Computed values

BF4K7Pd6Se12 (R3m) | r2SCAN meta-GGA | shear modulus G 12 GPa | tensile modulus 32 GPa
SrCu9Zn4 (I4/mcm) | r2SCAN meta-GGA | shear modulus G 37 GPa | tensile modulus 99 GPa
Dy2Fe2Te (P63/mmc) | r2SCAN meta-GGA | shear modulus G 43 GPa | tensile modulus 110 GPa
CaHfO8V2 (I-4) | r2SCAN meta-GGA | shear modulus G 60 GPa | tensile modulus 159 GPa
HgLi5NbRh4Sc4Sn5 (I-4) | r2SCAN meta-GGA | shear modulus G 60 GPa | tensile modulus 151 GPa
Mo8BS16Br3 (R32) | r2SCAN+rVV10 | shear modulus G 23 GPa | tensile modulus 58 GPa
LiGa2AsTe2 (Cmc21) | r2SCAN+rVV10 | shear modulus G 17 GPa | tensile modulus 45 GPa
CoGeO3 (C2/c) | r2SCAN+U | shear modulus G 59 GPa | tensile modulus 156 GPa
Cs2HfO3 (Cmcm) | r2SCAN meta-GGA | shear modulus G 21 GPa | tensile modulus 55 GPa
CuLiMn5Te8 (P3m1) | r2SCAN meta-GGA | shear modulus G 13 GPa | tensile modulus 35 GPa
K5LiNa2Si8 (P2_1) | r2SCAN meta-GGA | shear modulus G 8 GPa | tensile modulus 21 GPa
HfO3V (Pnma) | r2SCAN+U | shear modulus G 72 GPa | tensile modulus 185 GPa
BeMgS4Zn2 (I-42m) | r2SCAN+rVV10 | shear modulus G 36 GPa | tensile modulus 93 GPa
O6Sc4Sr (Cmcm) | r2SCAN meta-GGA | shear modulus G 86 GPa | tensile modulus 219 GPa
wurtzite FeN | DFT (PBEsol) | shear modulus G 61 GPa | tensile modulus 171 GPa
CSc (Pmmn) | DFT (PBEsol) | shear modulus G 101 GPa | tensile modulus 249 GPa